Calculated properties

CdPt$_{6}$Zr (P4/mmm); r2SCAN; colour CIELAB (L*) 83; colour CIELAB (a*) 0.00; colour CIELAB (b*) -4; colour CIELAB (C*) 4
Ca$_{2}$LaN (P4/nmm); r2SCAN+rVV10; colour CIELAB (L*) 76; colour CIELAB (a*) 1; colour CIELAB (b*) 41; colour CIELAB (C*) 41